When a shorted capacitor of polar (Pca21) ZrO2 (001) between Ti-ended TiN(111) electrodes (8 cation planes thick, rock-salt TiN strained to fit the film, abrupt single-domain model, polarization counted from cubic fluorite, with 1/2 N added for each outermost cation at its top interface, polarized toward the top interface) is calculated with RPBE on r²SCAN+rVV10 geometries (remark: not checked against measurements), the Ez in the film (+z along the out-of-plane polarization) is -2.1 MV/cm.
When a wurtzite Al0.86B0.14N(0001) film sandwiched between Si-terminated CoSi2(111) electrodes under short-circuit conditions (thickness 8 cation planes, zigzag-ordered alloy, fluorite-type CoSi2 electrode strained to the film, abrupt single-domain model) is calculated with PBEsol on r²SCAN+rVV10 geometries (remark: not checked against measurements; the electrode is strained by up to 7.1%; an electrode reconstructed), the Ez in the film (+z along the out-of-plane polarization) is 1.4 MV/cm.
When a short-circuited TaN(111)/Hf0.5Zr0.5O2(001)/TaN(111) capacitor with a polar Pca2_1 film and Ta-terminated electrodes (t = 8 cation layers, ordered alloy, B1 TaN strain-matched to the film, abrupt monodomain model, P = 0 for cubic fluorite, 1/2 excess N per outermost cation at the top interface, P pointing from top to bottom) is calculated with PBEsol on r²SCAN+rVV10 geometries (remark: not checked against measurements; an electrode reconstructed), the Ez in the film (+z along the out-of-plane polarization) is 4.1 MV/cm.
We ran TASK on r²SCAN+rVV10 geometries on a short-circuited Mo(110)/HfO2(001)/Mo(110) capacitor with a polar Pca2_1 film (8 cation planes thick, bcc Mo strained to fit the film, abrupt single-domain model, polarization counted from cubic fluorite, with 1 O added for each outermost cation at its top interface, polarized away from the top interface) (remark: not checked against measurements) and found that its Ez in the film (+z along the out-of-plane polarization) is -0.6 MV/cm.
We ran TASK on r²SCAN+rVV10 geometries on a shorted capacitor of polar (Pca21) Hf0.5Zr0.5O2 (001) between Hf-ended HfN(111) electrodes (8 cation planes thick, ordered alloy, rock-salt HfN strained to fit the film, abrupt single-domain model, polarization counted from cubic fluorite) (remark: not checked against measurements; the electrode is strained by up to 5.3%; the film became distorted at an interface) and found that its Ez in the film (+z along the out-of-plane polarization) is -3.3 MV/cm.
When a short-circuited Mo(110)/wurtzite Al0.67Sc0.33N(0001)/Mo(110) capacitor (8 cation planes thick, ordered alloy with zigzag chains of the rarer cation, bcc Mo strained to fit the film, abrupt single-domain model, with Sc in place of all the outermost cations at its top interface, polarized toward the top interface) is calculated with PBEsol on r²SCAN+rVV10 geometries (remark: not checked against measurements), the Ez in the film (+z along the out-of-plane polarization) is 6.5 MV/cm.
We ran LDA on r²SCAN+rVV10 geometries on a short-circuited Pt(111)/wurtzite AlN(0001)/Pt(111) capacitor (8 cation planes thick, fcc Pt strained to fit the film, abrupt single-domain model, with 1 N removed and 1 O added for each outermost cation at its top interface, polarized away from the top interface) (remark: not checked against measurements; an electrode reconstructed) and found that its Ez in the film (+z along the out-of-plane polarization) is 3.4 MV/cm.
We ran PBEsol in Quantum ESPRESSO on r²SCAN+rVV10 geometries on the short-circuited CoSi2/o-Hf0.5Zr0.5O2/CoSi2 heterostructure (polar Pca2_1 phase, Si-terminated electrodes, all layers (001)-oriented) (8 cation layers thick, ordered alloy, fluorite-type CoSi2 strained to match the film, abrupt interfaces, single domain, polarization referenced to cubic fluorite) (remark: not checked against measurements; the electrode is strained by up to 5.1%) and found that its Ez in the film (+z along the out-of-plane polarization) is -0.1 MV/cm.
We ran PBEsol on r²SCAN+rVV10 geometries on a tetragonal P4mm PbZr0.5Ti0.5O3(001) slab between two TiC(001) contacts held at the same potential (16 cation planes thick, ending in (Zr,Ti)O2 below and PbO above, ordered alloy, rock-salt TiC strained to fit the film, abrupt single-domain model, polarized toward the top interface) (remark: not checked against measurements; the electrode is strained by up to 7.7%; carriers spilled into the film in r2SCAN+rVV10, so barriers and fields reflect a pinned band edge, not the interface) and found that its Ez in the film (+z along the out-of-plane polarization) is -3.1 MV/cm.
When a short-circuited Ta(110)/Hf0.5Zr0.5O2(001)/Ta(110) capacitor with a polar Pca2_1 film (8 cation layers thick, ordered alloy, bcc Ta strained to match the film, abrupt interfaces, single domain, polarization referenced to cubic fluorite) is calculated with LDA on r²SCAN+rVV10 geometries (remark: not checked against measurements), the Ez in the film (+z along the out-of-plane polarization) is 3.1 MV/cm.
When a short-circuited Cu(001)/Hf0.5Zr0.5O2(001)/Cu(001) capacitor with the film in the ferroelectric Pca2_1 phase (8-cation-layer film, cation-ordered, fcc Cu electrodes strained to the film's lattice, monodomain, sharp interfaces, polarization referenced to the cubic fluorite phase) is calculated with LDA on r²SCAN+rVV10 geometries (remark: not checked against measurements), the Ez in the film (+z along the out-of-plane polarization) is 1.8 MV/cm.
When the short-circuited ZrB2/wz-Ga0.67Sc0.33N/ZrB2 heterostructure (B-terminated electrodes, all layers (0001)-oriented) (monodomain layer 8 cation planes thick, lower-fraction cation ordered into zigzag chains, abrupt junctions, ZrB2 (AlB2 prototype) strained to be commensurate with the layer) is calculated with PBEsol on r²SCAN+rVV10 geometries (remark: not checked against measurements), the Ez in the film (+z along the out-of-plane polarization) is 4.9 MV/cm.
We ran TASK on r²SCAN+rVV10 geometries on a short-circuited TiN(111)/Hf0.5Zr0.5O2(001)/TiN(111) capacitor with a polar Pca2_1 film and Ti-terminated electrodes (8 cation planes thick, ordered alloy, rock-salt TiN strained to fit the film, single domain, polarization counted from cubic fluorite, with Si in place of all the outermost cations at its top interface, polarized toward the top interface) (remark: not checked against measurements; an interface reacted) and found that its Ez in the film (+z along the out-of-plane polarization) is -2.9 MV/cm.